First-principles data

the reaction Mo(C6H6)2* → Mo(cyclo[CCHCHCHCHCH])(C6H6)* + H* on Mo(110) precovered with 11.4 H per nm², 1.75 nm² cell / harmonic transition-state theory on rev-vdW-DF2 (remark: this method missed its lab check on clean surfaces' barriers; the barrier may be too high, as the path starts above the reactants' lowest state; any barrier to entering the layer is left out; may be too fast, as any rise to the separated fragments isn't counted) / log10 of the reactive sticking probability at 300 °C, assuming no blocking by the layer: 0.0
TaP [I41md], free-standing 1.14 nm thick (001) film, 8 atomic layers, unlike faces with the top one Ta-terminated, 300 K, current along the more conductive in-plane <100> axis / RPBE on rescaled r2SCAN geometries (remark: not checked against measurements; functionals differ widely on its moments) / ballistic conductance per unit width at E − EF = -0.2 eV: 8.71 G₀/nm / ballistic conductance per unit width at E − EF = -0.1 eV: 8.12 G₀/nm / ballistic conductance per unit width at E − EF = +0.1 eV: 6.61 G₀/nm / ballistic conductance per unit width at E − EF = +0.2 eV: 6.01 G₀/nm
gaseous ReF4, name: rhenium tetrafluoride / binary-encounter-Bethe (BEB) theory on Hartree-Fock orbitals with an ωB97M-V threshold (remark: not checked against measurements; Hartree-Fock's electronic state may differ from DFT's) / total electron ionization cross section at 100 eV: 7.58 Å² / total electron ionization cross section at 200 eV: 7.09 Å² / total electron ionization cross section at 500 eV: 4.76 Å² / total electron ionization cross section at 1000 eV: 3.05 Å²
the aqueous half-reaction [RuO4]⁻ + H2O + H⁺ + e⁻ ⇌ [RuO3(OH)(H2O)]⁻ / PBE0-D3(BJ)/SMD//B3LYP-D4 with 12 explicit outer waters (remark: the method's mean absolute error on like measurements is 0.19 V) / E° vs SHE: 1.36 V
an extra Rh atom in organosilicate glass (SiCOH) with one methyl group to each Si, charge +1, mean over cells' lowest sites / r2SCAN (remark: the glass is a bond-switching model) / electrons lost by Rh according to Bader charge analysis: 0.51 e / total spin magnetic moment: 1.3 μ_B
tungsten monocarbide [P-6m2], Ni_i migration / PBEsol on r2SCAN geometries (remark: not checked against measurements) / in-plane migration barrier, (001) plane: 3.66 eV / upper limit on the migration energy for diffusion in all three dimensions: 5.64 eV / formation energy of the highest transition state for Ni migration, referenced to bulk Ni: 9.05 eV
Al0.67Sc0.33N in the sodium chloride structure with Zn occupying 18.8% of the cation positions and 6.25% of the N positions left vacant to balance the charge, zero pressure, one Al23Sc16Zn9N45 SQS / r2SCAN+rVV10 / crystal volume per cation-sublattice site: 19.44 Å3
β-Si3N4(0001) with 6.0 OH and 6.0 NH per nm², carrying the product of O-H* + MoOF4 → O-MoOF3* + HF, H2 adsorbed, at a gas pressure of 10 Pa, in a 1.50 nm² simulation cell / transition-state theory on optB88-vdW//r2SCAN+rVV10 (remark: not checked against measurements; the precursor's own reaction is doubtful; the slab has a lower form) / log10 θeq of the intact molecule at 250 °C, neglecting reactions: -7.9
amorphous HfO2 with 6.7 OH/nm², reaction O-H* + AlEt3 → O-AlEt2* + C2H6 (first ligand exchange), slab model with a 1.19 nm² lateral cell / transition-state theory on rev-vdW-DF2//r2SCAN+rVV10 (remark: r2SCAN+rVV10 missed its lab check on barriers; one patch of a glass that a learned potential made) / log10 of the rate constant in s⁻¹ from the adsorbed state at 100 °C: 8.2 / log10 of the rate constant in s⁻¹ from the adsorbed state at 200 °C: 9.0 / log10 of the rate constant in s⁻¹ from the adsorbed state at 300 °C: 9.5 / log10 of the rate constant in s⁻¹ from the adsorbed state at 400 °C: 9.9
otherwise clean Si(001)-2×1 with one Sb atom at the nearest like top-layer site not bonded to the site, reaction H* + H* → H2(g) (recombinative desorption) at the two atoms of one dimer (Si-H and Si-H), slab model with a 2.36 nm² lateral cell / transition-state theory on rev-vdW-DF2//r2SCAN+rVV10 (remark: r2SCAN+rVV10 missed its lab check on barriers) / log10 of k in 1/s for the activated step at a temperature of 400 °C: -4.2 / log10 of k in 1/s for the activated step at a temperature of 600 °C: -0.1 / log10 of k in 1/s for the activated step at a temperature of 800 °C: 2.4 / log10 of k in 1/s for the activated step at a temperature of 1000 °C: 4.2
c-elemental silicon, substitutional Ca atom / r2SCAN / shortest Ca–Si bond length, q = +2: 2.74 Å / distance of the Ca atom from the lattice site, charge +2: 1.17 Å / shortest Ca–Si bond length, q = +1: 2.73 Å / distance of the Ca atom from the lattice site, charge +1: 1.15 Å / shortest Ca–Si bond length, q = 0: 2.73 Å / distance of the Ca atom from the lattice site, charge 0: 1.19 Å
bare Co(0001), surface Co atom (bonded to 9 Co, and to O of the adsorbate; 0.2 Å above the adsorbate-free surface's top heavy atom) beside intact adsorbed HCOOH, coverage 1.19 per nm² / RPBE ΔSCF on r2SCAN+rVV10 geometries (remark: its calibration, in a metal, may not carry over; about the mean of a spin-split line) / Co 2p3/2 core-level binding energy relative to EF (calibrated against one experimental peak): 778.16 eV